With PET-OMat-S (machine-learned potential), we obtain for the NiAl6 (11-20) surface (R-3, rhombohedral) (11.0 Å thick layer) an E_surf of 0.88 J/m^2.